Simulation summary

Sr4SbTe2Cl (I4/mmm), (100) surface, 16.3 Å film / hybrid DFT (HSE06) / computed band gap: 1.75 eV
1T-cobalt diselenide / rVV10 / computed band gap: 0.00 eV [measured: CoSe2 (pyrite, Pa-3): band gap = 0 eV (a metal, no gap)]
Ni2Cu3 (#12) / PBEsol+DMFT / computed band gap: 0.00 eV
WReS4 (P-1), sheet, 2 layers / r2SCAN+D3(BJ) (remark: doubtful: the gap is so narrow that the bands may be crossed or inverted) / computed band gap: 0.14 eV